First-principles data

tetragonal B₄Co₄La [P4₂/n], (001)-oriented surface, 5.6 Å film
functional: DFT (r2SCAN)
electron work function: 3.9 eV

monoclinic CaPb₂SrTe₄ [P2/m]
functional: DFT (r2SCAN)
Debye characteristic temperature from elastic data: 196.4 K

monoclinic S₃Sb₂Sc₂Te₃ [Pm]
functional: HSE06+D3
volume per atom: 27 Å3/atom

monoclinic SeTe₃W₂ [P2₁/m]
functional: hybrid DFT (HSE06)
calculated bandgap: 1.2 eV